First-principles data

| Crystal | Symmetry | System | Functional | Remark | Result | experiment |
|---|---|---|---|---|---|---|
| WCoNi | C2 | - | r²SCAN | - | lattice constant a 4.422 Å; lattice constant b 7.702 Å; lattice constant c 2.631 Å; density 13.89 g/cm³; mean distance to the nearest neighbour 2.533 Å; mean distance from Ni to its 12 nearest neighbours 2.571 Å | - |
| CaPd₂Sb | Pnma, #62 | - | r2SCAN-L | - | density of states within about 0.4 eV of the Fermi level 0.324 states/eV per atom | - |
| IrCo₃Si₂ | Pmc2₁, #26 | - | GGA-PBEsol | - | net moment 0.16 μB/atom | - |
| S | P3₂21, #154 | - | HSE06+D3(BJ) | - | calculated band gap 3.11 eV | S (Fddd): band gap = 2.5 eV |
| Ba₂BiTaO₆ | R3̄, #148 | Te_Bi defect, 1 in 4 | r2SCAN+rVV10 | - | net spin moment of the cell 1 μB; largest spin moment on one atom 0.136 μB | - |
| BaNiF₆ | - | film, in (112̄0) orientation,, about 11 Å thick | GGA-PBEsol | - | calculated band gap 1.07 eV | - |
| AgIn₄ | I4/mmm, #139 | - | GGA-PBEsol | - | lowest optical phonon at the zone centre (negative if imaginary) 18.42 cm⁻¹ | - |
| WMo₂Se₂Te₄ | P6̄m2, #187 | Bi_Te defect (site 2 of 2), 1 in 16 | DFT-LDA | doubtful | net spin moment of the cell 0.002 μB; largest spin moment on one atom 0.000 μB | - |
| CuInSn₂ | P4/mmm, #123 | (110) slab, 11.3 Å film | r²SCAN | - | mean distance to the nearest neighbour 2.862 Å; distance between the film's outermost nuclei 9.490 Å; shortest distance between two atoms 2.634 Å | - |
| TaZn₃ | P6₃/mmc, #194 | (101̄1) slab, 9.4 Å film | PET-MAD-S 1.6 (machine-learned potential) | - | surface energy 2.16 J/m2 | - |
| HfTiV2Se8 | C2/m | sheet, 1 layer | rVV10 | - | calculated band gap 0.00 eV | - |
| CaHgBr₂ | R3̄m, #166 | (112̄0) slab, 14.5 Å film | HSE | doubtful: the result may owe much to the strain of another method's geometry | calculated smallest direct gap 2.572 eV | - |
| VCu₂Ni | I4̄m2, #119 | - | RPA@PBEsol | doubtful: it includes the strain energy of another functional's geometry | energy of mixing from VNi3 and VCu3 in the I4/mmm structure 31.62 meV/atom | - |
| CoPd3 | P4/mmm | Ag substituting for Pd (next to 12 Pd), 1 in 24 | GGA-PBEsol | - | density of states within about 0.4 eV of the Fermi level 1.116 states/eV per atom; spin polarisation near the Fermi level -45.89 %; largest spin moment on one atom 2.067 μB | - |
| tetragonal perovskite SrNbO₃ | I4/mcm, #140 | V_Nb× defect, 30-atom cell, from the pure elements | GGA-PBEsol | - | defect formation energy 2.79 eV | - |
| Zr₂TiS₆ | P3̄m1, #164 | P_S defect (site 2 of 3), 1 in 24 | vdW-DF2 | doubtful: the moment doesn't fit the electron count, so bands are partly filled on this k-mesh | net spin moment of the cell 0.569 μB; largest spin moment on one atom 0.094 μB | - |
| MgPb3S4 | R-3m | (11-20) surface, 8.1 Å film | GGA-PBEsol | - | electron affinity 3.25 eV | - |
| TlSe-type InGaTe2 | I4/mcm | Pb substituting for In, 1 in 8 | GGA-PBEsol | - | substitution energy 0.13 eV | - |
| MnFe5Al6 | Cmmm | (010) surface, 6.1 Å film | r²SCAN | - | density of states within about 0.2 eV of the Fermi level 0.435 states/eV per atom; spin polarisation near the Fermi level -20.76 %; largest spin moment on one atom 3.327 μB | - |
| PbSrHfS4 | Cmmm | - | r²SCAN | - | energy of formation -1.57 eV/atom | - |
| Zr₂AuGe₂ | P4/mbm, #127 | (100) slab, 10.2 Å film | r2SCAN+SOC | - | calculated band gap 0.00 eV | - |
| Ga5Al7 | C2/m | - | r2SCAN+D4+SOC | - | density of states within about 0.4 eV of the Fermi level 0.376 states/eV per atom | - |
| WC-type HfS | - | (112̄0) slab, 8.4 Å film | HSE | - | work function 3.57 eV | - |
| La₂NiRuO₆ | P2₁/c, #14 | (010) slab, 11.3 Å film | HSE | - | electron affinity 3.47 eV | - |